DFT results

clean α-Al₂O₃(0001) slab, I atom (bonded to Si) of intact adsorbed SiH2I2, 0.73 nm⁻² coverage by r²SCAN+rVV10 (remark: at best metastable, as a reacted form is lower) → d(I–Si) 2.48 Å, height h above the top non-H atom of the adsorbate-free slab 3.4 Å